Computed values

When R3m InGaZnO4 with 11.1% of the In atoms replaced by Re (1.4×10²¹ cm⁻³) (gallium and zinc occupying different crystal layers, neutral dopant superlattice, r2SCAN cell parameters of the undoped host, SOC excluded) is calculated with LAK on r2SCAN geometries (remark: not checked against measurements), the doping-induced valence band edge shift (aligned at the host cores) is 0.005 eV, the Bloch character retained by the valence band edge is 97 %, the atom-projected weight of Re at the valence band edge EV is 0.3 %, the valence band edge spin splitting (minority minus majority) is 0.007 eV, the conduction-band shift ΔEc relative to the undoped crystal, aligned at the host cores is 0.032 eV and the retained spectral weight at the conduction band minimum (CBM) is 99 %.
We ran rev-vdW-DF2 on Al(N(CH3)2)3 adsorbed on Al-terminated RuAl(100) precovered with 1.9 dmbd per nm² (1.61 nm² cell, dmbd: 2,3-dimethylbutadiene) (remark: this method missed its lab check on clean surfaces; it binds differently on the clean surface) and found that its E_ads − E_ads(clean surface), positive if weaker is 2.25 eV.
We ran HSE06 (relaxed in HSE06) on a-In-Ga-Sn-O (In:Ga:Sn = 4:1:1) containing an H_i defect (155-atom cell, configuration 2, Fermi energy at the conduction band edge, ½H2 reference) (remark: a learned potential made the glass; not checked against measurements) and found that its formation energy at the most stable site in charge state +1 is -1.43 eV and its defect formation energy at the lowest-energy site (q = -1, only the hydride counted for q = -1) is 0.72 eV.
When SiH2Cl adsorbed on the PF3-precovered Si-terminated Mo3Si(110) surface (3.7 PF3/nm²) (in-plane cell area 1.35 nm²) is calculated with optB88-vdW//rev-vdW-DF2 (remark: the same calculation in rev-vdW-DF2 missed its lab check on clean surfaces), the formation energy referenced to gas-phase SiH4, HCl and H2 is -1.51 eV and the E_ads − E_ads(clean surface), positive if weaker is 0.42 eV.